Computed values

compound & space group & system & theory & remark & result \\
\hline
Mo3Ge2Si4 & I4/mmm & - & SG4 & - & energy of formation -0.55 eV/atom \\
PdSe6WZr & - & neutral W on the Se site (site 3 of 6) in a sheet, 27-atom cell & LDA & - & density of states within about 0.4 eV of the Fermi level 0.338 states/eV per atom \\
In2MgPo4 & I-42m & - & PBEsol & without LO-TO splitting & top optical phonon 235 cm-1 \\
B6Nb2W & R-3m & - & TPSS & doubtful: it includes the strain energy of another functional's geometry & energy of formation -0.53 eV/atom \\
CaGa4O7 & C2/c & Ti substituting for Ga (site 2 of 2), 1 in 8 & HSE06 & - & calculated widest gap near the Fermi level 3.593 eV; calculated gap between filled and empty levels 0.989 eV; net spin moment of the cell 1 μB; largest spin moment on one atom 0.815 μB \\
Co3MnSe4 & P-43m & Cu substituting for Mn, 1 in 4 & PBEsol & - & density of states within about 0.4 eV of the Fermi level 0.948 states/eV per atom \\
BiBr6KNa2 & R3 & neutral K self-interstitial, 30-atom cell & r²SCAN & - & net spin moment of the cell 1 μB; largest spin moment on one atom 0.437 μB \\
GeSe4Sn & C2/c & atomically thin sheet, 1 layer & HSE06+D3 & - & calculated band gap 1.04 eV \\
Ca2CuSb & I4/mmm & - & r²SCAN & - & elastic constant C44 23.76 GPa; Poisson's ratio (Hill average) 0.240; longitudinal speed of sound in a polycrystal 4.337 km/s; transverse speed of sound in a polycrystal 2.538 km/s; elastic Debye temperature 284.3 K \\
CaIrP & P2_13 & Co substituting for Ir, 1 in 8 & N12 & - & substitution energy 0.39 eV \\
CuInTe2 & I-42d & Zr substituting for In, 1 in 10 & LDA & doubtful: the moment doesn't fit the electron count, so bands are partly filled on this k-mesh & net spin moment of the cell 0.750 μB; largest spin moment on one atom 0.600 μB \\
C4MoSi2Ta & P3m1 & (11-20) surface, 7.8 Å film & r²SCAN & - & surface energy 2.15 J/m2 \\
Ca3Ga2Ge4 & C2/m & (010) surface, 8.2 Å film & HSE06 & - & calculated band gap 0.00 eV \\
Rb2K2LiAgAs2 & P-1 & - & HSE06 & doubtful: it includes the strain energy of another functional's geometry & energy of mixing from RbKLiAs and RbKAgAs in the P21/m structure -9.835 meV/atom \\
TaRu2In & P4/mmm & (110) surface, 6.7 Å film & HSEsol & - & calculated band gap 0.00 eV \\
CeCl6Cs2 & P-3m1 & (0001) surface, 18.0 Å film & N12-SX & - & calculated band gap 3.99 eV \\